Computed values

| Crystal | Symmetry | System | Functional | Remark | Result |
|---|---|---|---|---|---|
| iron disilicide | P4/mmm, no. 123 | uniaxially strained by +1% along [001] | PBEsol | - | density of states within about 0.2 eV of the Fermi level 0.405 states/eV per atom; mean Fermi velocity 2.542 10⁵ m/s; energy relative to the unstrained cell 1.560 meV/atom; uniaxial stress, positive in tension 4.155 GPa |
| SrIn4Bi2 | C2/m | on the lattice of BaIn4Bi2 | N12 | - | density of states within about 0.2 eV of the Fermi level 0.529 states/eV per atom |
| PbVO2 | R-3m, no. 166 | - | PBEsol | - | density of states within about 0.2 eV of the Fermi level 1.019 states/eV per atom; mean Fermi velocity 2.130 10⁵ m/s; spin polarisation near the Fermi level 90.02 %; largest spin moment on one atom 1.478 μB |
| Ni2Mn3 | P4/mmm, no. 123 | - | PBEsol | doubtful | density of states within about 0.2 eV of the Fermi level 0.860 states/eV per atom; spin polarisation near the Fermi level -18.93 %; shear modulus (Hill average) 61.12 GPa; Young's modulus (Hill average) 164.0 GPa; elastic constant C11 248.9 GPa; elastic constant C12 100.9 GPa |
| NbSiAs | P4/nmm, no. 129 | at the lattice parameters of NbSiSb | HSE06 | - | density of states within about 0.2 eV of the Fermi level 0.212 states/eV per atom |
| W2Ti2GeSi | P4mm, no. 99 | - | LAK | - | density of states within about 0.2 eV of the Fermi level 0.627 states/eV per atom |
| SnGe3Si | Imm2, no. 44 | - | SOGGA | - | density of states within about 0.2 eV of the Fermi level 0.043 states/eV per atom |
| Zr4CdSiC2 | P-6m2 | - | r2SCAN | - | density of states within about 0.2 eV of the Fermi level 0.446 states/eV per atom |